1. In2Al3P5 (space group R3m), (11-20) surface, 4.0 Å film: optB88-vdW conduction band minimum below the vacuum level 3.86 eV
2. As2Ge3P (space group No. 12), 2D sheet, 2-layer slab: LDA conduction band minimum below the vacuum level 4.28 eV
3. ClMnS2Sb(0 1 0) slab (space group No. 62), slab thickness = 7.5 Å: PBEsol (remark: not the ground state) conduction band minimum below the vacuum level 4.30 eV
4. Br4CaLi2(0 1 0) slab (space group No. 12), slab thickness = 8.5 Å: HSE06 conduction band minimum below the vacuum level 2.14 eV
5. ordered In0.5Al0.5S(0 1 0) slab (space group No. 46), slab thickness = 9.0 Å: PBEsol conduction band minimum below the vacuum level 3.34 eV
6. Br4Cl2Cs2Po(1 0 1) slab (space group No. 139), slab thickness = 6.3 Å: SCAN+rVV10 conduction band minimum below the vacuum level 3.47 eV
7. HoOF (space group R-3m), (0001) surface, 6.3 Å film: HSE06 conduction band minimum below the vacuum level 1.47 eV
8. CdPb5Se6(0 1 0) slab (space group No. 12), slab thickness = 19.1 Å: r2SCAN conduction band minimum below the vacuum level 3.81 eV
9. double perovskite InNbO6Sr2(0 1 0) slab (space group No. 14), slab thickness = 11.5 Å: PBEsol conduction band minimum below the vacuum level 3.17 eV
10. IRhSe (space group No. 11), 2D sheet, 2-layer slab: HSE06+D3 conduction band minimum below the vacuum level 3.93 eV
11. silver nickelate(0 0 1) slab (space group No. 15), slab thickness = 7.4 Å: HSE12 (remark: doubtful: this k-mesh is coarse for a metal) conduction band minimum below the vacuum level 4.79 eV
12. Ba2Cl2PTl(11-20) slab (space group No. 187), slab thickness = 4.4 Å: PBEsol conduction band minimum below the vacuum level 2.47 eV